First-principles data

Formula	Case	Theory	Remark	Quadrupole coupling C_Q of ¹⁷O [MHz]
non-crystalline InGaZnO4	O atom (bonded to 1 In, 1 Ga and 1 Zn at 1.83 to 2.25 Å), pristine, quenched model 5	HSE06 on r2SCAN geometries	such values missed their lab check; a learned potential made the glass	6.03